Simulation summary

formula	symmetry	case	functional	result
B4 Mn1	Pnnm	(100) plane strained biaxially by +3%, remaining dimensions unchanged	MS0	near-Fermi-level density of states (DOS, window half-width ≈ 0.2 eV) 0.095 states/eV per atom; spin polarization around the Fermi energy -13.90 %; maximum spin magnetic moment on a single atom 0.667 μB
Al2 As1 B2 N3	R3m	keeping the Ga2B2N3As lattice	TASK	theoretical Eg 0.0 eV